First-principles data

Ga2NTi6 (space group P4/mmm), Si-for-Ga substitution, 1 in 8 by HISS -> D(E) averaged from about 0.4 eV below to about 0.4 eV above EF 0.522 states/eV per atom
AsGa3InN3 (space group Cm), (010) slab, 3.5 Å film by MACE-MPA-0 (machine-learned potential) -> γ_surf 0.29 J/m²